Simulation summary

* clean (2 × 1) Si(001) surface, band of the antisymmetric deformation of CH3 bonded to Si (2 modes per cell) at the reacting site after the step SiH3CH3(g) → SiH2CH3* + H* (at neighbouring atoms of two dimers in one row (bare Ge and bare Ge)), 2.4 nm² cell: PBEsol (remark: not checked against measurements; the product may have lower forms) surface-normal component of the infrared intensity per cell 0.1 km/mol
* amorphous InGaZnO4 with 6.9 OH per nm², band of the Ga-O stretch of OH bonded to Ga (2 modes per cell) at the reacting site after the step O-HfCl3* + H2O → O-HfCl2(OH)* + HCl (earlier: HfCl4 binds at O-H and loses Cl as HCl), 1.2 nm² cell: rev-vdW-DF2 (remark: not checked against measurements; one small patch, and a learned potential made the glass; other bonds also changed, which the equation doesn't show; the product may have lower forms) surface-normal component of the infrared intensity per cell 16 km/mol
* a-SiO2 (4.1 OH/nm²), band of the Si-O stretch of OH bonded to Si (the higher in wavenumber of 2 such; one mode per cell) at the reacting site before the step O-H* + O-HfCl3* → (O)2HfCl2* + HCl (earlier: HfCl4 binds at O-H and loses Cl as HCl), 1.5 nm² cell: PBEsol (remark: not checked against measurements; one small patch, and a learned potential made the glass) surface-normal component of the infrared intensity per cell 11 km/mol
* (0001)-oriented β-Si3N4 with 6.0 NH2 and 6.0 NH surface species per nm², band of the antisymmetric Si-N stretch of NH2 bonded to two Si (one mode per cell) at the reacting site after the step N-MoCl4* + NH3 → N-MoCl3(NH2)* + HCl (earlier: MoCl5 binds at N-H and loses Cl as HCl; one surface proton had also moved), 1.5 nm² cell: rev-vdW-DF2 (remark: not checked against measurements; the product may have lower forms; less sure, as it couples to atoms that were held) surface-normal component of the infrared intensity per cell 0.9 km/mol
* hydroxyl-covered (0001) face of alpha-Al2O3 with 15.3 bridged OH groups/nm², band of the antisymmetric C-H stretch of CH2 bonded to C and Si (mixed with the antisymmetric C-H stretch of CH3 bonded to C; one mode per cell) at the reacting site after the step O-H* + Si(nPr)Cl3 → O-Si(nPr)Cl2* + HCl, 1.4 nm² cell: r²SCAN+rVV10 (remark: not checked against measurements; the product may have lower forms) surface-normal component of the infrared intensity per cell 0.2 km/mol
* pristine Mo(110), band of the symmetric C-H stretch of CH3 bonded to Si (one mode per cell) at the reacting site after the step SiHMe3 → SiMe3* + H*, 1.1 nm² cell: rev-vdW-DF2 (remark: not checked against measurements; the product may have lower forms) surface-normal component of the infrared intensity per cell 9.9 km/mol
* hydroxylated m-HfO2(-111) with 2.3 terminal and 2.3 bridging OH groups per nm², band of the twist of CH2 bonded to C and Ga (mixed with the rock of CH3 bonded to C; the lower in wavenumber of 2 such; one mode per cell) at the reacting site after the step O-H* + GaEt3 → O-GaEt2* + C2H6, 1.3 nm² cell: rev-vdW-DF2 (remark: not checked against measurements; the product may have lower forms) surface-normal component of the infrared intensity per cell 0.4 km/mol
* pristine Ru(0001), band of the up-and-down vibration of H bonded to three Ru (one mode per cell) at the reacting site after the step Me* → CH2* + H* (earlier: Me is adsorbed alone), 1.0 nm² cell: rev-vdW-DF2 (remark: not checked against measurements; the product may have lower forms) surface-normal component of the infrared intensity per cell 0.1 km/mol
* bare Ir(111), band of the rock of CH3 bonded to Al and Ir (the higher in wavenumber of 2 such; one mode per cell) at the reacting site before the step Cl* + AlMe2* → AlMe2Cl (earlier: AlMe2Cl monomer dissociates at its bond to Cl), 1.0 nm² cell: PBEsol (remark: not checked against measurements) surface-normal component of the infrared intensity per cell 0.1 km/mol
* MgO(111) with a bridging OH density of 13.1 nm⁻², band of the bend of OH bonded to three Mg (mixed with the bend of OH bonded to Hf and three Mg; the 4th highest in wavenumber of 4 such; 6 modes per cell) at the reacting site after the step O-H* + Hf(NMe2)4 → O-Hf(NMe2)3* + HNMe2, 0.9 nm² cell: r²SCAN+rVV10 (remark: not checked against measurements; the product may have lower forms; less sure, as it couples to atoms that were held) surface-normal component of the infrared intensity per cell 27 km/mol
* AlN(10-10) fully covered with Al–NH2 and N–H groups (one adsorbate per top-layer Al or N), band of the bend of NH bonded to three Al (the highest in wavenumber of 4 such; one mode per cell) at the reacting site after the step N-H* + HfCl4 → N-HfCl3* + HCl, 0.9 nm² cell: PBEsol (remark: not checked against measurements; the product may have lower forms) surface-normal component of the infrared intensity per cell 0.3 km/mol
* bare Rh(111), band of the in-plane vibration of H bonded to three Rh (the higher in wavenumber of 2 such; 2 modes per cell) at the reacting site after the step H2 → H* + H* (H2 dissociates at a bond to H), 1.0 nm² cell: r²SCAN+rVV10 (remark: not checked against measurements; the product may have lower forms) surface-normal component of the infrared intensity per cell 0.1 km/mol